| Formula | Symmetry | Case | expt. | Method | Result |
|---|---|---|---|---|---|
| ReSSe | R3m | - | - | PBE+D3(BJ) | C13 37.82 GPa; C33 62.71 GPa; C44 18.04 GPa; Poisson's ratio (Hill) 0.256 |
| HfZrN2 | P4/mmm | - | - | DFT (LDA) | C13 110.9 GPa; C33 653.1 GPa; C44 127.3 GPa; Poisson's ratio (Hill) 0.252; longitudinal wave velocity of the polycrystalline aggregate 6.970 km/s; isotropic aggregate VS 4.011 km/s |
| AlInN2 | P3m1 | - | - | DFT (LDA) | C13 98.99 GPa; C33 351.7 GPa; C44 65.36 GPa; Poisson's ratio (Hill) 0.295; empirical Vickers hardness estimate 12.00 GPa; longitudinal wave velocity of the polycrystalline aggregate 7.009 km/s |
| Al2InSb3 | P3m1 | - | - | DFT-PBEsol | C13 27.89 GPa; C33 94.44 GPa; C44 22.80 GPa; Poisson's ratio (Hill) 0.280; empirical Vickers hardness estimate 3.897 GPa; longitudinal wave velocity of the polycrystalline aggregate 4.206 km/s |
| Al2TeSe | R3m | - | - | PBE+D3(BJ) | C13 9.82 GPa; C33 33.83 GPa; C44 9.72 GPa |
| ZnLiPTe4 | I-4 | - | - | DFT-PBEsol | C13 16.28 GPa; C33 23.94 GPa; C44 11.73 GPa; Poisson's ratio (Hill) 0.322; longitudinal wave velocity of the polycrystalline aggregate 2.506 km/s; isotropic aggregate VS 1.285 km/s |
| In2AlGa3N6 | P31m | - | - | DFT-PBEsol | C13 95.94 GPa; C33 323.1 GPa; C44 73.65 GPa; Poisson's ratio (Hill) 0.284; empirical Vickers hardness estimate 12.89 GPa; longitudinal wave velocity of the polycrystalline aggregate 6.809 km/s |
| GaIn2BiO6 | R3 | - | - | DFT-PBE | C13 79.09 GPa; C33 168.8 GPa; C44 46.88 GPa; Poisson's ratio (Hill) 0.329; longitudinal wave velocity of the polycrystalline aggregate 5.114 km/s; isotropic aggregate VS 2.582 km/s |
| BiSbSe3 | R3m | - | - | r2SCAN+D3(BJ) | C13 19.65 GPa; C33 37.40 GPa; C44 19.61 GPa; Poisson's ratio (Hill) 0.243 |
| chalcopyrite-type ZnGeP2 | - | - | - | DFT-PBE | C13 52.10 GPa; C33 119.4 GPa; C44 62.70 GPa; Poisson's ratio (Hill) 0.230; longitudinal wave velocity of the polycrystalline aggregate 5.871 km/s; isotropic aggregate VS 3.476 km/s |
| CdS | P63mc | on the lattice of CdSe | unstrained CdS (P63mc): longitudinal speed of sound = 4.25 km/s (single crystal, low temperature, resonant Brillouin scattering), transverse speed of sound = 1.8 km/s (300 K); unstrained CdS (hexagonal, P63mc): C13 = 47.5 GPa (single crystal, 298 K), C33 = 91.83 GPa (single crystal, 298 K), C44 = 14.7 GPa (single crystal, 293 K, ultrasonic), Poisson's ratio = 0.38 (293 K, polycrystal average from single-crystal data) | DFT-PBEsol | C13 15.26 GPa; C33 64.65 GPa; C44 17.21 GPa; Poisson's ratio (Hill) 0.247; longitudinal wave velocity of the polycrystalline aggregate 3.686 km/s; isotropic aggregate VS 2.137 km/s |
| PtSeTe | P3m1 | - | - | PBE+D3(BJ) | C13 48.22 GPa; C33 76.12 GPa; C44 44.97 GPa; Poisson's ratio (Hill) 0.265; longitudinal wave velocity of the polycrystalline aggregate 3.579 km/s; isotropic aggregate VS 2.023 km/s |